Calculated properties

GaAl<sub>3</sub>Sb<sub>4</sub> (space group P3m1, #156) was studied in PBEsol, where its calculated smallest direct gap equals 0.441 eV.
Within HSE06, Pb2AlNbO6 (space group Fm-3m) is found to have a calculated smallest direct gap of 3.744 eV and a hole mass (harmonic mean over directions) of 0.424 m_e.
Within PBE0, zinc-blende GaSb (space group F-43m) is found to have a calculated smallest direct gap of 1.461 eV. When GaSb (F-43m) is measured, the band gap is 0.68 eV (300 K).
MgTiF<sub>6</sub> (space group Fm-3m, #225) (fixed MgZrF<sub>6</sub> cell) was studied in DD-RSH-CAM, where its calculated smallest direct gap equals 11.37 eV.